{"formula": "AuLa3N3", "sg": "P4/mmm, tetragonal", "xc": "vdW-DF", "volume [Å³ per atom]": 19.4}
{"formula": "SnSi3", "sg": "Pmma, orthorhombic", "xc": "r²SCAN", "volume [Å³ per atom]": 23.3}
{"formula": "L12 Pt3Zn", "case": "using the CoPt3 cell parameters", "xc": "HSE06", "lowest optical phonon at the zone centre (negative if imaginary) [cm⁻¹]": 113.8}
{"formula": "SnBaS3", "sg": "R-3c, rhombohedral", "xc": "HSE06", "lowest optical phonon at the zone centre (negative if imaginary) [cm⁻¹]": -26.44}
{"formula": "AlNbZrC", "sg": "P63mc, hexagonal", "xc": "HSEsol+SOC", "volume [Å³ per atom]": 15.4}
{"formula": "Ti3AuN", "sg": "Pm-3m", "case": "+1% biaxial strain in the (001) plane", "xc": "r²SCAN", "remark": "without LO-TO splitting", "highest zone-center phonon [cm⁻¹]": 667}
{"formula": "Zn5CdS6", "sg": "P-4m2, tetragonal", "xc": "r²SCAN", "calculated band gap [eV]": 2.35}
{"formula": "TiSnO3", "sg": "P21/m, monoclinic", "case": "+2.4% (010) biaxial strain", "xc": "DSH", "calculated smallest direct gap [eV]": 3.903}
{"formula": "FeB-type TiSi", "sg": "Pnma", "xc": "MACE-MPA-0 (machine-learned potential)", "formation energy [eV per atom]": -0.77, "experiment": "formation enthalpy = -159 kJ/mol, or -0.824 eV/atom"}
{"formula": "Fr2MgTe2", "sg": "Ibam", "xc": "PET-MAD-S 1.6 (machine-learned potential)", "lowest optical phonon at the zone centre (negative if imaginary) [cm⁻¹]": 29.22}
{"formula": "AgSr6N", "sg": "C2/m, monoclinic", "xc": "MS-B86bl", "density of states within about 0.2 eV of the Fermi level [states/eV per atom]": 0.769}
{"formula": "LiLaCoAl2", "sg": "P4/mmm", "xc": "SevenNet-l3i5 (machine-learned potential)", "volume [Å³ per atom]": 19.0}
{"formula": "Ag2HgGeSSe3", "sg": "Cm", "case": "+0.5% biaxial strain in the (001) plane", "xc": "PBEsol", "volume [Å³ per atom]": 24.9}
{"formula": "Pt4La4Sb3As", "sg": "Imm2, orthorhombic", "xc": "HSE06", "volume [Å³ per atom]": 24.5}
{"formula": "TiNiP", "sg": "P-6m2", "xc": "RPA@r2SCAN", "formation energy [eV per atom]": -0.89}
{"formula": "GaZnAgSr", "sg": "R3m, rhombohedral", "xc": "r²SCAN", "lowest optical phonon at the zone centre (negative if imaginary) [cm⁻¹]": 53.12}
{"formula": "In2GaBAs4", "sg": "Pmm2", "xc": "HSEsol", "remark": "doubtful", "electron effective mass [electron masses]": 0.07}
{"formula": "ε-InSe", "sg": "P-6m2", "case": "+1.6% uniaxial strain along [0001]", "xc": "r2SCAN+D3(BJ)", "energy relative to the unstrained cell [meV/atom]": 0.600, "uniaxial stress, positive in tension [GPa]": 0.382}
{"formula": "InSc3Hf5", "sg": "Fmm2, orthorhombic", "xc": "r²SCAN", "mean distance from Hf to its 12 nearest neighbours [Å]": 3.170}
{"formula": "CuCNSe", "sg": "R3m, rhombohedral", "xc": "EV93", "calculated band gap [eV]": 2.21}
{"formula": "L10 NiFe", "sg": "P4/mmm", "case": "-1.5% uniaxial strain along [100]", "xc": "EAM (force field)", "energy relative to the unstrained cell [meV/atom]": 1.879, "uniaxial stress, positive in tension [GPa]": -4.010}
{"formula": "In4ZnP4S", "sg": "R3m, rhombohedral", "xc": "PET-OMat-S (machine-learned potential)", "shear modulus (Hill average) [GPa]": 29.71, "Young's modulus (Hill average) [GPa]": 76.20, "elastic constant C11 [GPa]": 103.9, "elastic constant C12 [GPa]": 38.82, "elastic constant C13 [GPa]": 31.55, "elastic constant C33 [GPa]": 114.0}
{"formula": "Zr3STe5", "sg": "P3m1, trigonal", "xc": "rVV10", "density [g/cm³]": 5.808, "mean distance to the nearest neighbour [Å]": 2.860, "lattice constant a [Å]": 3.958, "lattice constant c [Å]": 19.89, "mean distance from the Zr site to its first shell of neighbours [Å]": 2.863}
{"formula": "MgBeSi2P4", "sg": "I-4", "xc": "HSE12", "volume [Å³ per atom]": 18.5}
{"formula": "WTi5C3", "sg": "P3m1, trigonal", "xc": "PBEsol", "shear modulus (Hill average) [GPa]": 75.85, "Young's modulus (Hill average) [GPa]": 197.8, "elastic constant C11 [GPa]": 375.5, "elastic constant C12 [GPa]": 97.64, "elastic constant C13 [GPa]": 64.38, "elastic constant C33 [GPa]": 319.8}
{"formula": "Sc2GeS", "sg": "R-3m, rhombohedral", "xc": "PET-MAD-S 1.6 (machine-learned potential)", "volume [Å³ per atom]": 19.5}
{"formula": "GaAlPN", "sg": "I-4m2, tetragonal", "xc": "r2SCAN+rVV10", "remark": "doubtful: the cell and its end members may not have kept one structure", "energy of mixing from Ga2PN and Al2PN in the P4/mmm structure [meV/atom]": 14.2}
{"formula": "B3 beryllium telluride", "case": "sheared by +1.5% between the [110] and [001] axes", "xc": "GFN1-xTB (tight binding)", "energy relative to the unstrained cell [meV/atom]": 1.118, "shear stress [GPa]": 1.123}
{"formula": "ZrTiNbGa", "sg": "Cmm2", "xc": "BEEF-vdW", "volume [Å³ per atom]": 18.3}
{"formula": "ZnCu2Cl4", "sg": "P-42m, tetragonal", "xc": "LDA", "electron effective mass [electron masses]": 0.31}
{"formula": "In2Cd2O5", "sg": "R3m, rhombohedral", "xc": "r²SCAN", "lattice constant a [Å]": 3.543, "lattice constant c [Å]": 36.47, "density [g/cm³]": 6.718, "mean distance to the nearest neighbour [Å]": 2.157}
{"formula": "ZnO (zinc monoxide)", "sg": "R3m, rhombohedral", "xc": "PBEsol", "formation energy [eV per atom]": -1.47, "experiment": "ZnO (zincite, P63mc): formation enthalpy = -348.28 kJ/mol (298 K)"}